First-principles data

According to LDA on r2SCAN+rVV10 geometries, a slab model of the antipolar orthorhombic Pbca Hf0.5Zr0.5O2 (001) surface (free-standing, 6 cation layers) (indexed on a 10.0 × 5.2 × 5.1 Å cell, Hf and Zr in alternate planes, with 2 × (O replaced by NH) on each face per 53 Å² cell) (remark: not checked against measurements; sensitive to the arrangement of H) has an absolute electrostatic potential energy difference between the vacuum regions on either side of the slab of 0.00 eV.